formula	system	functional	remark	energy relative to 0.5 perovskite BaTiO3 + 0.5 perovskite BaZrO3 [meV per formula unit]
perovskite cell of 8 BaTiO3 units with 4 of its titanium atoms replaced by zirconium	one quasi-random cell, stress-free	HSE06 on r2SCAN+rVV10 geometries	not checked against measurements	27.4